Simulation summary

Q: What does HSE06 give for orthorhombic Pb2ZrTiO6 [Pmm2] ((001) biaxial strain, ε = -0.5%)?
A: The calculated band gap is 3.4 eV.

Q: What does r²SCAN give for rhombohedral HgPbO3 [R32]?
A: The volume is 15 Å³/atom.

Task: estimate the r²SCAN result for tetragonal Co2NiSi6 [I4/mmm].
Answer: density of states within about 0.2 eV of the Fermi level 0.228 states/eV per atom

Task: estimate the PBEsol result for orthorhombic TaGeSi [Fdd2] (+0.5% axial strain in the [100] direction).
Answer: volume 15 Å³/atom